Computed values

The reaction Mo(cht)(CO)2* + H2 → Mo(cht)(CO)2(H2) (which leaves the surface) on amorphous HfO2 with 6.7 OH/nm² after Mo(cht)(CO)3 → Mo(cht)(CO)2* + CO (1.19 nm² cell) was studied in optB88-vdW//r²SCAN+rVV10 (remark: not checked against measurements; a higher saddle may lie on the way; one patch of a glass that a learned potential made; the precursor's own reaction is doubtful; the reference surface relaxed to a lower form; the surface rearranged as it relaxed), where its activation barrier (from the adsorbed state) equals 0.76 eV and its transition-state energy (relative to the separated reactants) equals 0.63 eV.
Within transition-state theory on rev-vdW-DF2//r²SCAN+rVV10, the reaction [C4H10O3P]* + Mo(CO)6 → [C4H10O3P]Mo(CO)5* + CO at a full inhibitor layer of butylphosphonic acid (bound by BuPO3H2 → PC4H10O3* + ½ H2; 5.6 per nm²), less one molecule per cell, on pristine TiN(100) (1.78 nm² cell, gas at 10 Pa) (remark: not checked against measurements; from a constrained structure, not a true saddle; its electronic state is in doubt; the final products' energy is unknown; with estimated vibrations) is found to have a log10 of the net rate per site in s⁻¹, ignoring competing reactions (150 °C) of -45.7, a log10 of the net rate per site in s⁻¹, ignoring competing reactions (250 °C) of -37.4 and a log10 of the net rate per site in s⁻¹, ignoring competing reactions (350 °C) of -31.7.
The reaction O-H* + Ru(acac)2(CO)2 → O-Ru(acac)(CO)2* + Hacac (Ru(acac)2(CO)2 = bis(acetylacetonato)dicarbonylruthenium) at a full inhibitor layer of (dimethylamino)trimethylsilane (bound by SiMe3(NMe2) + H* → SiC3H9* + C2H7N; 2.8 per nm²), less one molecule per cell, on amorphous SiO2 with 4.1 OH per nm² (1.45 nm² cell, gas at 10 Pa) was studied in transition-state theory on r²SCAN+rVV10 (remark: not checked against measurements; crowded by its periodic images; from a constrained structure, not a true saddle; one patch of a glass that a learned potential made; the slab has a lower form; the top may be a constrained point on the way into the layer; with estimated vibrations), where its Arrhenius activation energy of the reaction from the adsorbed state (250 °C) equals 0.93 eV, its log10 of the prefactor of the reaction from the adsorbed state in s⁻¹ (250 °C) equals 11.1 and its log10 of the rate constant of the reaction from the adsorbed state in s⁻¹ (250 °C) equals 2.1.
Within r²SCAN+rVV10, bis(acetylacetonato)dicarbonylruthenium adsorbed on a full inhibitor layer of acetic acid (bound by AcOH → C2H3O2* + ½ H2; 7.6 per nm²) on Ru (0001), bare (1.57 nm² cell) is found to have a shortest distance from the molecule's H to an inhibitor's H of 2.18 Å, a height of the precursor's Ru above the undisturbed layer's top heavy atom of 4.5 Å and a net Bader charge of the adsorbed molecule of -0.01 e.
Within transition-state theory on optB88-vdW//r²SCAN+rVV10, the reaction Ru(PhEt)(Et-chd) → Ru(PhEt)* + Et-chd* (Ru(PhEt)(Et-chd) = (1-ethyl-1,4-cyclohexadiene)(ethylbenzene)ruthenium) at a full inhibitor layer of 3-hexyne (bound by hexyne → C6H9* + ½ H2; 2.7 per nm²) on Cu (111), bare (1.48 nm² cell, gas at 10 Pa) (remark: not checked against measurements; a surface atom is drawn up, over an unknown barrier; from a constrained structure, not a true saddle; with estimated vibrations) is found to have a Arrhenius activation energy of the reaction from the adsorbed state (250 °C) of 3.39 eV, a log10 of the rate constant of the reaction from the adsorbed state in s⁻¹ (250 °C) of -16.8 and a log10 of the reaction probability per collision (250 °C) of -28.5.
Within transition-state theory on optB88-vdW//r²SCAN+rVV10, (cyclopentadienyl)tris(dimethylamido)hafnium adsorbed on a full inhibitor layer of 1-octanethiol (bound by OctSH → C8H17S* + ½ H2; 6.1 per nm²) on bare W(110) (1.48 nm² cell) (remark: not checked against measurements; with estimated vibrations) is found to have a log10 of the rate constant of molecular desorption in s⁻¹ (150 °C) of 12.1.